Calculated properties

dissociation of adsorbed SiH₃Br into SiH₃* and Br* on Si-terminated Mo₅Si₃(110) by harmonic transition-state theory on optB88-vdW//rev-vdW-DF2 (remark: the same calculation in rev-vdW-DF2 missed its lab check on barriers; the barrier may be too low, as DFT didn't follow the whole path; it probably has a faster way to split) => lg(k_fwd/s⁻¹) at 200 °C 7.1, lg(k_fwd/s⁻¹) at 300 °C 8.1, lg(k_fwd/s⁻¹) at 400 °C 8.8, log10 of the backward rate constant in site⁻¹ s⁻¹ at 300 °C and unit coverages -1.3, log10 of the reactive sticking probability at 300 °C 0.0
dissociation of adsorbed CCCC into 2 adsorbed C2 on the Al-terminated Al₃Ti(110) surface by harmonic transition-state theory on rev-vdW-DF2 (remark: this method missed its lab check on barriers) => lg(k_fwd/s⁻¹) at 200 °C 4.6, lg(k_fwd/s⁻¹) at 300 °C 6.2, lg(k_fwd/s⁻¹) at 400 °C 7.3, log10 of the backward rate constant in site⁻¹ s⁻¹ at 300 °C and unit coverages 7.2